First-principles data

compound; space group; system; theory; remark; result
rock-salt SrS; Fm-3m; Cr on Sr's site, in the growth that favours it most; r2SCAN+rVV10 with HSE06 band edges; -; midgap formation energy 1.39 eV
BaMo4O8(PO4)2; I-42m; F on O's site, site 8i at 0.14 0.14 0.22; HSE06; -; "(+/0) thermodynamic transition level above the valence band edge 1.01 eV; (+/0) thermodynamic transition level below the conduction band edge 2.20 eV"
triclinic samarium borate(010) slab; -; O termination above O and Sm; r2SCAN; -; surface relaxation Δz of the outer O atoms (relative to the slab center, outward positive) 0.04 Å
Pd₃Te₂; No. 63; dilute Si solute; r2SCAN; "it replaces Te; with a chemical potential of -0.46 eV for the replaced atom"; solution energy relative to the elemental solute -1.14 eV
4H-silicon carbide; No. 186; Ge substitutional on Si next to a vanadium substitutional on Si; HSE06; -; "total magnetic moment in charge state +1 0 Bohr magnetons; total magnetic moment in charge state 0 1 Bohr magnetons; total magnetic moment in charge state -1 2 Bohr magnetons"
tetragonal stannous oxide; -; migration of the Be interstitial, q = +2; r2SCAN; -; "migration energy for two-dimensional diffusion in the (0 0 1) plane 0.88 eV; 3D migration energy Em (upper bound) 2.09 eV"
beta-gallia; -; Ge substitutional on Ga next to a vacant Ga site (Ge_Ga–Va_Ga); PBE0; the host may rearrange around Ge_Ga–v_Ga(+1); (+/0) thermodynamic transition level above the valence band edge 1.04 eV
ordered Mg₀.₂₅Hg₀.₂₅Zn₀.₅Se; No. 121; Li substitutional on Zn (Li_Zn), at the allowed chemical potentials that minimize its formation energy; r2SCAN+rVV10 with HSE06 band edges; further charges may be stable; midgap formation energy 0.18 eV